PBEsol run on BaPt2Zn2 (space group I4/mmm, tetragonal), neutral H interstitial defect (H_i), supercell size: 25 atoms finished: density of states within about 0.4 eV of the Fermi energy = 0.365 states/eV per atom
r2SCAN+rVV10+SOC run on Ti2PdSi2 (space group C2/m, monoclinic), neutral Si antisite on the Pd site (Si_Pd), supercell size: 30 atoms finished: density of states within about 0.4 eV of the Fermi energy = 0.547 states/eV per atom
rVV10 run on TaSe2 (space group P-6m2, hexagonal), Sn substituting for Se (Sn_Se) (site 1 of 4), 1-in-32 replacement (remark: doubtful: the cells may differ in a second way, such as a distortion that only some of them made, so their differences needn't come from the stated change) finished: density of states within about 0.4 eV of the Fermi energy = 0.560 states/eV per atom
r2SCAN run on Fe6CoSi (space group P4/mmm, tetragonal), neutral Fe antisite on the Co site (Fe_Co), supercell size: 32 atoms finished: density of states within about 0.4 eV of the Fermi energy = 0.566 states/eV per atom, spin polarisation of the electronic states near the Fermi level = -38.61 %, net magnetic moment of the simulation cell (spin only) = 68.73 Bohr magnetons, maximum local spin moment = 2.810 Bohr magnetons
r2SCAN run on Ba4Zn4N (space group I4/mmm, tetragonal), neutral native Zn interstitial (Zn_i), supercell size: 36 atoms finished: density of states within about 0.4 eV of the Fermi energy = 0.644 states/eV per atom
r2SCAN run on AuZnPd2In2 (space group Cm, monoclinic) finished: density of states within about 0.4 eV of the Fermi energy = 0.253 states/eV per atom
HSE06 run on ScZr2As (space group Cmcm), Sb substituting for As, 1 in 6 finished: density of states within about 0.4 eV of the Fermi energy = 0.618 states/eV per atom
optB88-vdW run on PdAl3 (space group Pnma, orthorhombic) finished: density of states within about 0.4 eV of the Fermi energy = 0.279 states/eV per atom
HSE06 run on SnSi3C2Ge2 (space group Pm), neutral Si vacancy (site 3 of 6), 32-atom cell finished: density of states within about 0.4 eV of the Fermi energy = 0.117 states/eV per atom
r2SCAN run on Pt5PdZn2 (space group Pbam), neutral Pt vacancy (site 2 of 3), 32-atom cell finished: density of states within about 0.4 eV of the Fermi energy = 0.755 states/eV per atom
PBEsol run on Ta6RhPt5 (space group Immm, orthorhombic) finished: density of states within about 0.4 eV of the Fermi energy = 0.579 states/eV per atom
LDA run on Sb4As2S3 (space group C2/m) finished: density of states within about 0.4 eV of the Fermi energy = 0.195 states/eV per atom